At the DD-PBE0 level, interstitial oxygen in amorphous gallium zinc oxide (Ga:Zn = 5:1) (at a site where it rests at charge 0 as a peroxide ion, with O bonded to Ga at 1.88 Å, Zn at 2.33 Å, and O bonded to Ga at 1.96 Å, Zn at 2.05 Å) (remark: a learned potential made the glass; not checked against measurements, and a related check on crystals missed; a single hole may be bound too weakly; one site in one model) shows a (0/1-) defect level below the bottom of the conduction band of 1.44 eV, a (1-/2-) defect level below the bottom of the conduction band of 2.34 eV, an acceptor ionization energy (0/1-) of 3.24 eV and a (1-/2-) defect level above the top of the valence band of 2.35 eV.
According to rev-vdW-DF2//r2SCAN+rVV10, AlEt3 adsorbed on fluorinated wurtzite ZnO(10-10), with 11.9 F per nm² (coverage 0.75 per nm², intact) (remark: not checked against measurements; counts from the monomer, though the vapour can be largely dimers; the surface is metastable, as it has a lower form; a bond of the surface opens) has an adsorption energy, negative when adsorption is favourable of -1.66 eV.
According to harmonic transition-state theory on rev-vdW-DF2, the reaction CH3C(O)O* → CH3CO* + O* on Cu(111) (remark: this method missed its lab check on barriers) has a log10(k1/s⁻¹), forward step, T = 200 °C of -6.6, a log10(k1/s⁻¹), forward step, T = 300 °C of -3.3, a log10(k1/s⁻¹), forward step, T = 400 °C of -1.0 and a log10 of the reverse rate constant in s⁻¹ at 300 °C, per site at unit coverages of 10.3.
At the rev-vdW-DF2//r2SCAN+rVV10 level, the reaction Ru(EtCp)2 → C14H17Ru* + H* (by C-H scission, on the surface's metal atoms; Ru(EtCp)2 = bis(ethylcyclopentadienyl)ruthenium) at a full inhibitor layer of butanal (bound by butanal → C4H7O* + ½ H2; 5.6 per nm²), less one molecule per cell, on clean TiN(100) surface (1.78 nm² cell) (remark: not checked against measurements; a higher saddle may lie on the way; an unconfirmed saddle) shows a transition-state level, with the zero of energy at the separated reactants of 1.91 eV, an Ea from the adsorbed state of 2.43 eV and a TS energy on the inhibited surface relative to that on the uninhibited surface, each at its best site of 1.43 eV.
At the harmonic transition-state theory on rev-vdW-DF2 level, the reaction chain-C6* → 2 CCC* on Mo(321) (chain-C6: a chain of bare carbon atoms) (remark: this method missed its lab check on barriers) shows a log10(k1/s⁻¹), forward step, T = 200 °C of 3.9, a log10(k1/s⁻¹), forward step, T = 300 °C of 5.5, a log10(k1/s⁻¹), forward step, T = 400 °C of 6.7 and a log10 of the reverse rate constant in s⁻¹ at 300 °C, per site at unit coverages of 1.6.
At the rev-vdW-DF2 level, the surface reaction SiCl3OH(a) → SiCl2OH(a) + Cl(a) on the Si termination of hexagonal MoSi2(10-11) shows a Si-Cl separation at the saddle point for the dissociating bond of 2.36 Å, an imaginary frequency of the transition state (magnitude, rigid slab) of 103 cm-1, a net Bader charge of the adsorbate at the transition state of -0.30 e and a ΔE_ZPE‡ for the forward reaction of -0.01 eV.
At the harmonic transition-state theory on r2SCAN+rVV10//rev-vdW-DF2 level, C2 dissociation (C2* → 2 C*) over Ir(211) (remark: the same calculation in rev-vdW-DF2 missed its lab check on barriers) shows a log10(k1/s⁻¹), forward step, T = 200 °C of -2.6, a log10(k1/s⁻¹), forward step, T = 300 °C of 0.1, a log10(k1/s⁻¹), forward step, T = 400 °C of 2.1 and a log10 of the reverse rate constant in s⁻¹ at 300 °C, per site at unit coverages of 0.1.
At the ωB97X-D3(BJ) level, gaseous Ni(PF3)3⁻ (doublet, anion of: tris(trifluorophosphine)nickel) shows a Ni partial atomic charge (Hirshfeld) of -0.35 e, a Hirshfeld charge on each trifluorophosphine ligand of -0.22 e, a Hirshfeld atomic spin population of nickel of 0.22 and a Hirshfeld spin population on each trifluorophosphine ligand of 0.26.
At the r2SCAN meta-GGA level, an N vacancy close to the Si3N4/GaN interface for the two polar orientations of GaN (3.3 Å into the GaN from interface 2, the N face, (000-1), of GaN against Si3N4, total charge +2, reaction: H in the N vacancy → the vacancy + H on a nearby anion) (remark: one path at one site in one model; a higher saddle may be missing; more than one step, with one saddle converged; not checked against measurements) shows an Ea,fwd of 1.65 eV and a reverse reaction barrier of 2.23 eV.
At the r2SCAN-D4/SMD//B3LYP-D4 level, the oxidation of the Si-Si bond in the silicon cluster model SiH(SiH3)2-SiH3 by aqueous H2O2/HCl (3 further explicit waters, etchant at 1 mol/L, its parts already together, one-step oxidation) (remark: this method missed its lab check; the change with temperature is unreliable) shows a log10 of the Eyring rate constant per bond (s⁻¹) at 80 °C and 1 M preassociated etchant of -2.2.
At the optB88-vdW//rev-vdW-DF2 level, cyclo[CH(O)CHCHCHCHCH]* → cyclo[CCHCH(O)CHCHCH]* + H* on Ru(10-15) (remark: not checked against measurements) shows a reaction energy at infinite separation of the adsorbed species of 0.08 eV.
At the r2SCAN+rVV10 level, an N atom (in Cl3H2NTa; bonded to 2 H and Ta) of the adsorbed product of the step N-TaCl4* + NH3 → N-TaCl3(NH2)* + HCl (earlier: TaCl5 binds at N-H and loses Cl as HCl) on β-Si3N4(0001) surface with 6.0 NH2 and 6.0 NH groups per nm² (coverage 0.67 per nm²) (remark: the product may have lower forms) shows a nitrogen–hydrogen bond length of 1.01 Å, a nitrogen–tantalum bond length of 2.01 Å and a height relative to the topmost heavy atom of the surface before adsorption of 2.5 Å.
According to r2SCAN+rVV10//rev-vdW-DF2, the reaction CH2N* → CH2* + N* on Al/Co-terminated CoAl(110) (remark: not checked against measurements; the slab's lower magnetic state isn't used) has a reaction energy at infinite separation of the adsorbed species of 0.10 eV.
At the HSE06 hybrid DFT level, an N atom (bonded to 3 Si at 1.61 to 1.73 Å; 3.4 Å from the defect's centre; 5.6 Å into the amorphous Si3N4 from the interface at the N face (000-1) of Al0.25Ga0.75N) at an N vacancy (charge 0; spin moment 1 μB; 3.4 Å into the amorphous Si3N4 from the interface at the metal face (0001) of Al0.25Ga0.75N) in a stack of Al0.25Ga0.75N with Si3N4 films on its polar faces (remark: one small model of the interface) shows an IAO atomic charge of nitrogen in the electronic ground state of -1.16 e.
According to GGA-PBEsol, polar orthorhombic (Pca21) ZrO2 with Ti on 18.8% of the cation sites (stress-free, one quasi-random Zr26Ti6O64 cell, single domain, axis 1 the long one and 3 along the polarization as counted from fluorite) (remark: not checked against measurements) has a stiffness coefficient C44 of 70 GPa, a stiffness coefficient C55 of 54 GPa and a stiffness coefficient C66 of 104 GPa.
At the HISS level, V_O–S complex near the a-Al2O3/a-InGaZnO4 interface (1.5 Å into the amorphous InGaZnO4 from interface 1) (remark: one site in one model; a nearby site is lower; a lower state of another sort isn't counted; a lower structure may be missing; not checked against measurements) shows a passivation reaction energy (negative if exothermic) exchanging atoms with orthorhombic S8 (Fermi level at mid-gap of amorphous InGaZnO4) of -0.45 eV and a passivation energy, H2S in and H2 out, exothermic < 0, Fermi level at amorphous InGaZnO4 mid-gap of 0.05 eV.